r²SCAN run on LaMnPN in No. 129 finished: average interband ε2 from 800 to 2500 nm = 10.7, average C_abs/V of a small sphere in water (λ = 700–1350 nm) = 4.8 μm² per μm³, average C_abs/V of a small sphere in water (λ = 400–700 nm) = 12.5 μm² per μm³
r²SCAN run on Ca2NiAlO5 in No. 46 finished: average interband ε2 from 800 to 2500 nm = 3.3, average C_abs/V of a small sphere in water (λ = 700–1350 nm) = 8.15 μm² per μm³, average C_abs/V of a small sphere in water (λ = 400–700 nm) = 16.0 μm² per μm³